Simulation summary

## NbScP<sub>2</sub>I<sub>2</sub> (space group No. 6)
PBE+D3(BJ) results
lowest optical phonon frequency at Γ (imaginary shown as negative): 75.95 cm^-1